Computed values

Q: What does GGA-PBEsol give for the (112̄0) surface plane of NiFe intermetallic (#166) (3.7-Å-thick slab)?
A: The surface formation energy is 2.6 J/m^2.

Task: estimate the RPBE result for the (010) surface of marcasite FeTe2 (Pnnm) (9.4 Å film) (remark: doubtful: it includes the strain energy of another functional's geometry).
Answer: surface formation energy 0.7 J/m^2

Q: What does MS2 give for a nanosheet of MoSeTe (#186) (2-layer) (remark: doubtful)?
A: The E_vac − E_VBM is 5.7 eV.

Task: estimate the GGA-PBE result for the (010) surface plane of InGa₄AlN₆ (indium gallium aluminum nitride) (#8) (9.8-Å-thick slab).
Answer: surface formation energy 1.5 J/m^2